Simulation summary

[r2SCAN+U] HgNiGe2O6 [C2/c]: electron band mass = 0.34 m_0
[r2SCAN+U shifted to the HSE06 gap] Li2MnCO7S [P21/m, no. 11]: long-wavelength refractive index = 1.58, electronic dielectric constant = 2.50, real part of the complex refractive index at 589 nm = 1.59, long-wavelength birefringence = 0.081, birefringence value (Δn) at λ = 589 nm = 0.085, Abbe number (νd) = 67